DFT results

hydroxylated monoclinic HfO$_{2}$ ($\bar{1}$11) facet with 2.3 terminal OH and 2.3 μ-OH groups per nm², surface Hf atom (bonded to 6 O, and to O of the adsorbate; 1.8 Å below the adsorbate-free surface's top heavy atom) beside the adsorbed product of the step O-SiH2(NEt2)* + H2O → O-SiH2(OH)* + HNEt2 (earlier: SiH2(NEt2)2 binds at O-H and loses NEt2 as HNEt2), coverage 0.76 × 10¹⁴ cm⁻² by PBEsol ΔSCF on r²SCAN+rVV10 geometries (remark: its lab check passed, but had no case like this; its calibration, in a metal, may not carry over; the product may have lower forms; less sure for a transition metal in a compound) -> Hf 4f7/2 binding energy (referenced to the vacuum level of the adsorbate-free surface, calibrated to one measured line) 21.12 eV